Computed values

Lu4HfTl3 [I4/mcm] by DFT (r2SCAN) → bulk modulus 73 GPa
MnAl3O6 [P1] by r2SCAN+U → bulk modulus 234 GPa